* H interstitial near the polar-face interfaces of SiO₂ on 4H-SiC, model 3, 2.4 Å into the amorphous SiO2 from interface 2, the C face, (000-1), of 4H-SiC against SiO2, bonded to 1 O at charge +1, bonded to 1 O at charge -1: TASK (remark: one site in one model; includes a wider rearrangement of the stack; its rebonding leaves an atom further out short of a bond; involves a charge that breaks a bond of the interface's own; the H stays a proton, with its electrons on the stack's own atoms; the same calculation in HSE06 missed its lab check) 0/-1 CTL referenced to the 4H-SiC VBM 1.62 eV